Computed values

## BaErCuSe3 in Cmcm, #63
PET-OMat corrected by r²SCAN, by classical dynamics results
remark: an upper limit
log₁₀ of the 600 K Cu self-diffusivity D* (defect-free lattice, may be an upper limit): -8.26 log₁₀ of cm²/s